DFT results

## Pd3SrO4 in Pm-3n, #223
r²SCAN results
bulk modulus K: 174 GPa

## SnNiY in Pnma, #62
r²SCAN results
bulk modulus K: 97 GPa